At the ωB97M-V//ωB97X-D3(BJ) level, gaseous Mo(C4H6)(CO)2 (name: (butadiene)dicarbonylmolybdenum) shows a Mo 4d component of the MO emptied upon vertical ionization of 72 %, a C 2p component of the MO emptied upon vertical ionization of 12 %, an O 2p component of the MO emptied upon vertical ionization of 12 % and a hole-orbital RMS radius (vertical ionisation) of 1.7 angstrom.